Computed values

Si substituting for Sn in free-standing monolayer 1T-SnS2 | HSE06 (remark: one charge is never the lowest in HSE06 (negative U); such values missed their lab check) | (+/2+) level relative to the valence band maximum: 0.91 eV | (+/2+) level's depth below the conduction band minimum: 1.61 eV | vacuum-referenced (+2/+1) charge transition level: -6.53 eV
In3AlAs4 [P-43m], interstitial Na, an ordered alloy | HSE06 + a hydrogenic model with r²SCAN's band mass (remark: a lower state may be missing; spin-orbit coupling matters here, and is left out; this method missed its lab check) | (0/+) level relative to the valence band maximum: 1.04 eV | donor ionization energy (0/+): 0.00 eV
freestanding monolayer h-BN with Cl substituted at the N site | r²SCAN+rVV10 (remark: such values missed their lab check) | (+/2+) level relative to the valence band maximum: -0.76 eV | vacuum-referenced (+2/+1) charge transition level: -6.80 eV | (0/+) level relative to the valence band maximum: -0.26 eV | vacuum-referenced (+1/0) charge transition level: -6.30 eV | acceptor ionization energy (−/0): 4.78 eV | vacuum-referenced (0/-1) charge transition level: -1.26 eV
MgO [Fm-3m], interstitial Zn | HSE06 (remark: a lower state may be missing; a charge may not be stable; the host's gap may be too narrow; this method missed its lab check) | (+/2+) level relative to the valence band maximum: 5.07 eV | (+/2+) level's depth below the conduction band minimum: 1.47 eV | (0/+) level relative to the valence band maximum: 5.29 eV | donor ionization energy (0/+): 1.25 eV
Nb on W's site in free-standing monolayer 2H-WTe2 | r²SCAN+rVV10+SOC (remark: depends on the cell's size; a carrier spreads over the cell; such values missed their lab check) | acceptor ionization energy (−/0): 0.31 eV | (−/0) level's depth below the conduction band minimum: 0.55 eV | vacuum-referenced (0/-1) charge transition level: -4.28 eV
Be atom inserted into amorphous SiO2, mean over cells' lowest sites | PBEsol on r²SCAN geometries (remark: not checked against measurements; a learned potential made the glass) | (0/2+) level relative to the valence band maximum: 2.47 eV
zinc-blende GaAs [F-43m], interstitial Ni | r²SCAN with HSE06 band edges (remark: a lower state may be missing; spin-orbit coupling matters here, and is left out; less sure for a partly filled d or f shell) | (0/+) level relative to the valence band maximum: 0.31 eV | donor ionization energy (0/+): 1.04 eV
InGaZnO4 [P2/m], N on O's site, with its cations ordered, on the O site with 2 Ga + 2 Zn neighbours at a mean 2.03 Å, net spin 1 μB at charge 0 and 0 μB at charge -1 | HSE06 | acceptor ionization energy (−/0): 2.14 eV | (−/0) level's depth below the conduction band minimum: 0.88 eV